When CuMnHf<sub>2</sub> (space group Fm-3m) is calculated with DFT (r2SCAN), the electrons per atom (filled shells, Hf 5d) is 3.2, the band centre from the Fermi level (filled shells, Hf 5d) is -2.16 eV, the electrons per atom (filled shells, Mn 3d) is 6.0, the band centre from the Fermi level (filled shells, Mn 3d) is -1.13 eV, the electrons per atom (filled shells, Cu 3d) is 9.6 and the band centre from the Fermi level (filled shells, Cu 3d) is -3.64 eV. When Pb2Zr3Se8 (space group C2/m) is calculated with r2SCAN+rVV10, the electrons per atom (filled shells, Pb 6s) is 1.9, the band centre from the valence band top (filled shells, Pb 6s) is -7.23 eV, the electrons per atom (filled shells, Pb 6p) is 1.5, the electrons per atom (filled shells, Zr 4d) is 2.6, the electrons per atom (filled shells, Se 4p) is 4.6 and the band centre from the valence band top (filled shells, Se 4p) is -2.27 eV. We ran r2SCAN+rVV10 on CsNH<sub>4</sub>O (space group C2/m) and found that its electrons per atom (filled shells, H 1s) is 0.4 and its band centre from the valence band top (filled shells, H 1s) is -5.62 eV. When LaNi2Sn2 (space group P21/m) is calculated with DFT (r2SCAN), the electrons per atom (filled shells, La 5d) is 2.2, the band centre from the Fermi level (filled shells, La 5d) is -2.44 eV, the electrons per atom (filled shells, La 4f) is 0.2, the band centre from the Fermi level (filled shells, La 4f) is -1.61 eV, the electrons per atom (filled shells, Ni 3d) is 8.9 and the band centre from the Fermi level (filled shells, Ni 3d) is -1.75 eV. We ran DFT (r2SCAN) on SrAg2AsS4 (space group I222) and found that its electrons per atom (filled shells, Ag 4d) is 9.8, its band centre from the Fermi level (filled shells, Ag 4d) is -4.36 eV, its electrons per atom (filled shells, As 4s) is 1.7, its band centre from the Fermi level (filled shells, As 4s) is -12.06 eV, its electrons per atom (filled shells, As 4p) is 2.6 and its electrons per atom (filled shells, S 3p) is 4.8. We ran DFT (r2SCAN) on FeZrAs (space group Pnma) and found that its electrons per atom (filled shells, Zr 4d) is 3.3, its band centre from the Fermi level (filled shells, Zr 4d) is -2.78 eV, its electrons per atom (filled shells, Fe 3d) is 6.7, its band centre from the Fermi level (filled shells, Fe 3d) is -2.88 eV, its electrons per atom (filled shells, As 4s) is 1.5 and its band centre from the Fermi level (filled shells, As 4s) is -12.63 eV. When Ga<sub>2</sub>Au<sub>2</sub>Cu (space group Cmc2<sub>1</sub>) is calculated with DFT (r2SCAN), the electrons per atom (filled shells, Ga 4p) is 2.4 and the band centre from the Fermi level (filled shells, Ga 4p) is -4.30 eV. We ran DFT (r2SCAN) on Cr<sub>8</sub>Mn<sub>3</sub>NiS<sub>16</sub> (space group R3m) and found that its electrons per atom (filled shells, S 3p) is 4.8 and its band centre from the valence band top (filled shells, S 3p) is -3.35 eV. When BeK<sub>2</sub>Te<sub>2</sub> (space group Ibam) is calculated with r2SCAN+rVV10, the electrons per atom (filled shells, K 3p) is 6.0, the band centre from the valence band top (filled shells, K 3p) is -13.70 eV, the electrons per atom (filled shells, Te 5s) is 1.6, the band centre from the valence band top (filled shells, Te 5s) is -9.92 eV, the electrons per atom (filled shells, Te 5p) is 4.8 and the band centre from the valence band top (filled shells, Te 5p) is -1.35 eV. We ran r2SCAN+rVV10 on C<sub>15</sub>H<sub>16</sub>N<sub>2</sub>O<sub>2</sub> (space group P-1) and found that its electrons per atom (filled shells, N 2p) is 3.9 and its band centre from the valence band top (filled shells, N 2p) is -5.81 eV. We ran DFT (r2SCAN) on InLa<sub>2</sub>Ca (space group P4/mmm) and found that its electrons per atom (filled shells, In 5p) is 2.6 and its band centre from the Fermi level (filled shells, In 5p) is -1.15 eV. We ran DFT (r2SCAN) on Y6Sc2Mg (space group P42/mnm) and found that its electrons per atom (filled shells, Y 4d) is 2.2, its band centre from the Fermi level (filled shells, Y 4d) is -0.94 eV, its electrons per atom (filled shells, Sc 3d) is 1.7 and its band centre from the Fermi level (filled shells, Sc 3d) is -0.78 eV.